Computed values

Calculations on ScSn2 in No. 141 with Ziman's formula (on r²SCAN's electron-phonon coupling, with PBEsol's spin-orbit correction) yield a temperature coefficient of the phonon-limited resistivity at 300 K (r2SCAN, with any spin-orbit correction) of 0.354 % per K. With r2SCAN, we obtain for the (101) face of Mn7Pd9 in No. 139 a specific surface energy of 1.82 J/m².